{"compound": "a CuInP2S6-type monolayer of CuYP2S6", "system": "in a form with the mobile ion in the middle plane, moved towards the phosphorus, on the polar form's lattice", "method": "DFT (LDA)", "remark": "not checked against measurements", "energy difference from the polar phase [meV per 10-atom cell]": 110.19}
{"compound": "monolayer CuBiP2Se6 with a CuInP2S6-type structure", "system": "in a form with the mobile ion in the middle plane, moved towards the other metal, on the polar form's lattice", "method": "DFT (LDA)", "remark": "not checked against measurements", "energy difference from the polar phase [meV per 10-atom cell]": 5.39}
{"compound": "monolayer AgBiP2S6 with a CuInP2S6-type structure", "system": "paraelectric reference structure, own optimized lattice constants", "method": "DFT (LDA)", "remark": "not checked against measurements", "energy difference from the polar phase [meV per 10-atom cell]": 24.7}